DFT results

At the r2SCAN level, Ta2NbMn (P4/mmm) shows a density of states at the Fermi level of 0.65 per eV per atom.
According to r2SCAN, PdCu2Ga2 (C2/m) has a n(Ga 4p) per atom summed over filled states of 2.4 and a gallium 4p band centre (filled states only, Fermi level at zero) of -4.25 eV.
According to r2SCAN+rVV10, HgAlTeI (P3m1, no. 156) has an average volume of mercury atoms by Bader partitioning of 41.5 Å3, an average volume of aluminum atoms by Bader partitioning of 8.1 Å3, an average volume of tellurium atoms by Bader partitioning of 45.5 Å3 and an average volume of iodine atoms by Bader partitioning of 46.6 Å3.
At the r2SCAN level, KLiMnSe₂ (I-4m2, no. 119) shows a V/N of 24.1 Å³/atom.
At the r2SCAN level, ScHf₃Ge₄ (Pm, no. 6) shows a closest Ge–Ge contact distance of 2.65 angstrom, a shortest Sc–Ge bond length of 2.69 angstrom and a shortest Hf–Ge bond length of 2.71 angstrom.
According to r2SCAN+U, EuHgSn (P6₃mc, no. 186) has an average on-site plus induced spin moment μs per Eu of 7.01 μB.
At the r2SCAN level, SrNiH₄ (Cmcm, no. 63) shows a shortest Ni–H bond length of 1.59 angstrom and a shortest Sr–H bond length of 2.41 angstrom.
At the r2SCAN+rVV10 level, Rb₂Hg₂ThI₆ (C2/m, no. 12) shows a n(Rb 4p) per atom summed over filled states of 6.0, a Rb 4p-band center vs. VBM (occupied states) of -10.79 eV, a n(Hg 5d) per atom summed over filled states of 10, a Hg 5d-band center vs. VBM (occupied states) of -4.70 eV, a n(Th 6d) per atom summed over filled states of 2.3 and a n(Th 5f) per atom summed over filled states of 0.6.
According to r2SCAN, MgTaCoRu (F-43m, no. 216) has a net spin moment of 0.00 μB/atom.
According to r2SCAN, LaZn₂AlSi (Imm2, no. 44) has an elastic constant C44 of 68.1 GPa, an elastic constant C55 of 64.3 GPa and an elastic constant C66 of 55.1 GPa.
According to r2SCAN+rVV10, BaAgTe₂S₄ (I-42m, no. 121) has a shortest Ag–S bond length of 2.56 angstrom, a shortest Te–S bond length of 2.64 angstrom and a shortest Ba–S bond length of 3.23 angstrom.
At the r2SCAN level, NbCo₂Ir (P4/mmm, no. 123) shows a V/N of 13.0 Å³/atom.
According to HSE06, RbCuCl₃ (C2/c, no. 15) has a calculated Eg (direct) of 2.72 eV.
At the r2SCAN+rVV10 level, C₂₀H₂₄N₂O₁₀ (P-1, no. 2) shows a nitrogen electric field gradient (Vzz) of -2.88 ×10²¹ V/m², an asymmetry parameter η of the N EFG tensor of 0.76, a N quadrupolar coupling magnitude of 1.42 MHz and a highest zero-field quadrupole resonance frequency of the N nuclei of 1.34 MHz.
According to r2SCAN, CaRuZn3 (Cmcm) has a calcium electric field gradient (Vzz) of -3.52 ×10²¹ V/m², an asymmetry parameter η of the Ca EFG tensor of 0.13, a Ca quadrupolar coupling magnitude of 3.48 MHz, a highest zero-field quadrupole resonance frequency of the Ca nuclei of 0.744 MHz, a ruthenium electric field gradient (Vzz) of -2.30 ×10²¹ V/m² and an asymmetry parameter η of the Ru EFG tensor of 0.20.
At the r2SCAN+U level, KCuCo₃O₈ (C2/m, no. 12) shows a shortest Co–O bond length of 1.85 angstrom, a shortest Cu–O bond length of 1.95 angstrom and a shortest K–O bond length of 2.77 angstrom.